Calculated properties

## clean Mo(110), reaction MoCp2H2 → C10H11Mo* + H* (by C-H scission; MoCp2H2 = bis(cyclopentadienyl)dihydridomolybdenum) at a full inhibitor layer of butanethiol (bound by BuSH → C4H9S* + ½ H2; 5.9 per nm²), less one molecule per cell,, cell footprint 1.54 nm²
rev-vdW-DF2//r2SCAN+rVV10 results
remark: not checked against measurements; the inhibitors move aside, over an unknown barrier
adsorbed-product state energy with respect to the isolated reactants: 0.60 eV

## CH3CH2CH2CH2(a) → CH3CH2CHCH2(a) + H(a) on the Ru(0001) facet
rev-vdW-DF2 results
remark: not checked against measurements
reaction energy at infinite separation of the adsorbed species: -0.54 eV